DFT results

We ran the study of doping limits (r2SCAN, against HSE06's band edges) on HgAl2Te4 (I-4) and found that its n-type doping limit below the conduction-band bottom is 0.24 eV, its p-type doping limit above the valence-band top is 0.45 eV and its lower doping limit is 0.24 eV.